crystal & space group & system & theory & result \\
\hline
Ta2N & P-31m & Ge migration by the interstitial mechanism & r²SCAN & net Bader charge of the Ge atom in the transition state -0.92 e; magnetic moment of Ge at the transition state 0 μ_B; relaxation volume at the saddle point 17.3 Å³; shortest Ge–Ta separation in the transition-state geometry 2.26 Å; shortest Ge–N separation in the transition-state geometry 2.78 Å \\
MoP & P-6m2 & vacancy-mediated Ge diffusion, on the P sublattice, in a pair with one P vacancy & r²SCAN & net Bader charge of the Ge atom in the transition state -0.38 e; magnetic moment of Ge at the transition state 0 μ_B; relaxation volume at the saddle point 0.0 Å³; shortest Ge–Mo separation in the transition-state geometry 2.51 Å; shortest Ge–P separation in the transition-state geometry 3.12 Å \\
monoclinic ZrO2 & - & Ge–Ti complex (GeZr–TiZr), charge -2, atom: Ge with 3 O at 1.92 to 2.02 Å, part of the defect & r²SCAN & QTAIM atomic charge of Ge in the ground state 1.45 e \\
diamond-cubic Ge & Fd-3m & B on Ge's site next to Bi on Ge's site, at the measured lattice, charge 0, atom: Ge with 3 Ge at 2.44 to 2.45 Å and 1 Bi at 2.70 Å, 2.7 Å from the defect & r²SCAN & QTAIM atomic charge of Ge in the ground state -0.03 e; Ge Bader charge variation ΔQ with respect to the perfect lattice -0.03 e \\
hexagonal La2O3 & P-3m1 & F–Ge complex (FO–GeLa), charge 0, on the O site with 4 La at 2.37 to 2.45 Å, atom: Ge with 3 O at 1.91 to 2.06 Å, part of the defect & r²SCAN & QTAIM atomic charge of Ge in the ground state 1.23 e \\